DFT results

Within PET-OMat-S (machine-learned potential), the (001) surface of rock-salt ZnO in Fm-3m (10.7 Å film) is found to have a surface energy γ of 0.6 J/m².
Within rSCAN, a (11-20)-oriented trigonal Zn₃STe₂ surface in P3m1 (8.3-Å-thick slab) (remark: doubtful: it includes the strain energy of another functional's geometry) is found to have a surface energy γ of 0.2 J/m².
a (11-20)-oriented trigonal NbVC surface in P3m1 (7.5-Å-thick slab) was studied in DFT-PBEsol, where its surface energy γ equals 3.3 J/m².
a (11-20)-oriented Nb₂SC MAX phase surface (6.5-Å-thick slab) was studied in PET-MAD-S 1.6 (machine-learned potential), where its surface energy γ equals 2.0 J/m².
The (001) surface of clinopyroxene MgGeO3 in C2/c (10.3 Å film) was studied in vdW-DF (remark: doubtful: it includes the strain energy of another functional's geometry), where its surface energy γ equals 1.3 J/m².
Within DFT (LDA), a (11-20)-oriented trigonal Cu₂InAlSe₄ surface in P-3m1 (3.9-Å-thick slab) (remark: doubtful: it includes the strain energy of another functional's geometry) is found to have a surface energy γ of 0.3 J/m².
a (100)-oriented tetragonal WGeSi surface in P4/nmm (9.8-Å-thick slab) was studied in DFT-PBE (remark: doubtful: it includes the strain energy of another functional's geometry), where its surface energy γ equals 2.2 J/m².
Within PET-OMAD-S (machine-learned potential), a (11-20)-oriented hexagonal MgPb₂ surface in P-6m2 (6.9-Å-thick slab) is found to have a surface energy γ of 0.4 J/m².
Within DFT (LDA), a (100)-oriented orthorhombic Y₄SeSTe₄ surface in Imm2 (6.7-Å-thick slab) is found to have a surface energy γ of 0.8 J/m².
Within PET-OMat-S (machine-learned potential), a (100)-oriented orthorhombic FeAlF₅ surface in Immm (7.2-Å-thick slab) is found to have a surface energy γ of 0.6 J/m².
Within PW91, a (100)-oriented orthorhombic Ga₂AlNP₂ surface in Imm2 (7.2-Å-thick slab) (remark: doubtful: it includes the strain energy of another functional's geometry) is found to have a surface energy γ of 0.8 J/m².
a (010)-oriented monoclinic PbZnS₂ surface in Cm (7.5-Å-thick slab) was studied in DFT (LDA) (remark: doubtful: it includes the strain energy of another functional's geometry), where its surface energy γ equals 0.1 J/m².
a (11-20)-oriented trigonal In₃AsSb₂ surface in P3m1 (6.8-Å-thick slab) was studied in DFT-PBEsol, where its surface energy γ equals 0.5 J/m².
Within MACE-MPA-0 (machine-learned potential), a (11-20)-oriented rhombohedral Zn₅S₂Se₂Te surface in R3m (8.1-Å-thick slab) is found to have a surface energy γ of 0.2 J/m².
Within DFT-PBEsol, a (001)-oriented B20 NiSi surface in P2₁3 (11.2-Å-thick slab) is found to have a surface energy γ of 1.1 J/m².
Within DFT-PBEsol, a (100)-oriented orthorhombic PdNiGe₂ surface in Pmn2₁ (8.8-Å-thick slab) is found to have a surface energy γ of 1.5 J/m².
a (010)-oriented orthorhombic Ni₂GeSi surface in Pmc2₁ (11.2-Å-thick slab) was studied in DFT (LDA), where its surface energy γ equals 2.4 J/m².
Within DFT-PBE, the (10-11) surface of Sn4P3 in R-3m (3.5 Å film) is found to have a surface energy γ of 0.4 J/m².
Within DFT-PBEsol, the (110) surface of rock-salt CrN in Fm-3m (7.2 Å film) (remark: not the ground state; doubtful: the cells may be in different spin or electronic states, so their differences needn't come from the stated change) is found to have a surface energy γ of 1.6 J/m².
a (10-10)-oriented wurtzite GaSb surface (11.4-Å-thick slab) was studied in DFT-PBEsol (remark: doubtful: it includes the strain energy of another functional's geometry), where its surface energy γ equals 0.5 J/m².
Within PET-OMat-S (machine-learned potential), a (010)-oriented orthorhombic PtNiGeSi surface in Pmn2₁ (10.8-Å-thick slab) is found to have a surface energy γ of 1.3 J/m².
The (11-20) surface of Ni2Ge in P63/mmc (4.0 Å film) was studied in revPBE, where its surface energy γ equals 1.4 J/m².
Within DFT-PBEsol, a (010)-oriented monoclinic Ge₅S₂Te₃ surface in Cm (4.0-Å-thick slab) is found to have a surface energy γ of 0.2 J/m².
Within rSCAN, the (11-20) surface of CuPt-ordered InGaP2 in R3m (6.0 Å film) (remark: doubtful: it includes the strain energy of another functional's geometry) is found to have a surface energy γ of 0.8 J/m².
Within DFT-PBEsol, a (100)-oriented orthorhombic CdZnO₂ surface in Pmn2₁ (10.2-Å-thick slab) is found to have a surface energy γ of 0.8 J/m².
Within PW91, a (11-20)-oriented hexagonal HfZrC₂ surface in P-6m2 (5.0-Å-thick slab) (remark: doubtful: it includes the strain energy of another functional's geometry) is found to have a surface energy γ of 3.5 J/m².
Within DFT-PBE, the (100) surface of LaNi2As2 in P4/nmm (6.4 Å film) is found to have a surface energy γ of 1.0 J/m².
Within DFT-PBEsol, the (100) surface of TiNiSi2 in Pmn21 (3.8 Å film) is found to have a surface energy γ of 1.7 J/m².
a (010)-oriented orthorhombic YbBiSb surface in Amm2 (9.1-Å-thick slab) was studied in DFT-PBE, where its surface energy γ equals 0.7 J/m².
The (111) surface of SnF2 in Fm-3m (16.7 Å film) was studied in SevenNet-l3i5 (machine-learned potential), where its surface energy γ equals 0.1 J/m².
The (001) surface of rock-salt SnSe in Fm-3m (9.0 Å film) was studied in DFT (LDA) (remark: doubtful: it includes the strain energy of another functional's geometry), where its surface energy γ equals 0.4 J/m².
Within optB86b-vdW, a (0001)-oriented rhombohedral AuCu₃O₂ surface in R-3m (11.6-Å-thick slab) (remark: doubtful: it includes the strain energy of another functional's geometry) is found to have a surface energy γ of 0.6 J/m².